According to HSE06, AlAgSiSe₄ (space group I4̄) has a calculated bandgap of 3.1 eV.
According to LDA, Rh₄Zr₄ZnMg₃ (space group I4mm) has a calculated bandgap of 0.0 eV.
According to PBEsol, Al₂AuZr (space group P4/mmm) has a calculated bandgap of 0.0 eV.
At the QSGW level, GaSc₂YN₄ (space group Pm) shows a calculated bandgap of 3.2 eV.
At the HSE06 level, Ce₃P₄ (space group R3̄m) (remark: doubtful: the k-points may have missed a band edge, or a crossing of bands) shows a calculated bandgap of 0.4 eV.
At the HSE06 level, AlCoCaSr (space group Cm) shows a calculated bandgap of 0.0 eV.
According to HSE06, GaAlIn₂P₃As (space group Cm) (+1% (010) biaxial strain, out-of-plane dimension fixed) has a calculated bandgap of 1.6 eV.
At the HSE06 level, Cs₆Te₂SeS (space group P3) (with the lattice vectors of Fr₆Te₂SeS) shows a calculated bandgap of 2.5 eV.
According to BLYP, Cu2InAuSn2 (space group P-4m2) has a calculated bandgap of 0.0 eV.
According to HSE06, HfNbPtSe6 (space group P3m1) has a calculated bandgap of 0.0 eV.
At the r2SCAN level, α-Sn (space group Fd-3m) (-0.5% biaxial strain in the (110) plane) shows a calculated bandgap of 0.0 eV. When unstrained Sn (α, Fd-3m) is measured, the band gap is 0.0 eV (0 K).
According to rSCAN, AgY₂RbS₄ (space group P6̄m2) has a calculated bandgap of 2.5 eV.